Simulation summary

1. CH₃C(CH₂)(CH₃)N on the Mo/Si-terminated (110) surface of tetragonal MoSi₂: optB88-vdW//rev-vdW-DF2 (remark: the same calculation in rev-vdW-DF2 missed its lab check) formation energy (against CH4(g), NH3(g) and H2(g)) 1.88 eV
2. atomic N surface species on the Al-terminated (100) face of RuAl: RPBE//rev-vdW-DF2 (remark: the same calculation in rev-vdW-DF2 missed its lab check) formation energy (against NH3(g) and H2(g)) 0.54 eV
3. N on O's site in amorphous InGaZnO4 of low density (5.53 g/cm³), at an O site originally bonded to In at 2.13 Å, In at 2.16 Å, In at 2.22 Å, In at 2.34 Å, Fermi level at the conduction band minimum, against ½N2 and ½O2: DD-PBE0 (remark: a learned potential made the glass; not checked against measurements, and a related check on crystals missed; one site in one model) formation energy (charge +1) 6.19 eV, formation energy (charge -1) 3.34 eV
4. Ti(CH₂)(CH₃) adspecies on the Al termination of Al₃Ti(110): optB88-vdW//rev-vdW-DF2 (remark: the same calculation in rev-vdW-DF2 missed its lab check) formation energy (against Ti(s), CH4(g) and H2(g)) 0.95 eV
5. missing silicon atom near the interface of pseudomorphic Si₀.₅Ge₀.₅ on Si(001), 0.7 Å into the Si0.5Ge0.5 from interface 1, at a site bonded to 2 Ge + 2 Si, Fermi level at the VBM of Si0.5Ge0.5, against Si: DFT (r2SCAN) (remark: one site in one model; not checked against measurements) formation energy (charge 0) 3.15 eV, formation energy (charge -1) 3.21 eV, formation energy (charge -2) 3.55 eV
6. CCCCC on Al-terminated γ-TiAl(110): optB88-vdW//rev-vdW-DF2 (remark: the same calculation in rev-vdW-DF2 missed its lab check) formation energy (against CH4(g) and H2(g)) 6.29 eV
7. SiH₂I on the Co/Si-terminated (110) surface of CoSi₂: optB88-vdW//rev-vdW-DF2 (remark: the same calculation in rev-vdW-DF2 missed its lab check) formation energy (against SiH4(g), HI(g) and H2(g)) -1.91 eV
8. chlorine incorporated in place of oxygen in an amorphous oxide of In, Ga and Zn in the atomic ratio 2:1:1, at an O site with original In–O bond lengths of 2.02, 2.06 and 2.12 Å, EF at the CBM, referenced to ½Cl₂ and ½O₂: DD-PBE0 (remark: a learned potential made the glass; not checked against measurements; one site in one model) formation energy (charge +1) 2.18 eV
9. Hf(HCl)(NH₂)Cl₂ on the Hf/N-terminated (100) surface of HfN: RPBE//rev-vdW-DF2 (remark: the same calculation in rev-vdW-DF2 missed its lab check; the program warned about an electronic state) formation energy (against Hf(s), HCl(g), NH3(g) and H2(g)) -4.56 eV
10. CH₃C(O)NC on Cu(111): r2SCAN+rVV10//rev-vdW-DF2 (remark: the same calculation in rev-vdW-DF2 missed its lab check) formation energy (against CH4(g), NH3(g), H2O(g) and H2(g)) 5.21 eV
11. interstitial H near the interface of amorphous HfO2 on amorphous SiO2, 2.5 Å into the amorphous SiO2 from interface 2, bonded to 1 O at charge +1, bonded to 1 Si at charge -1, Fermi level at the VBM of amorphous HfO2, against H2 molecules: DFT (r2SCAN) (remark: one site in one model; includes a wider rearrangement of the stack; not checked against measurements) formation energy (charge +1) -2.50 eV
12. Mo₂N(001) slab (β phase, Mo/N termination) with MoNCl adsorbed: rev-vdW-DF2 (remark: this method missed its lab check) formation energy (against Mo(s), HCl(g), NH3(g) and H2(g)) -1.24 eV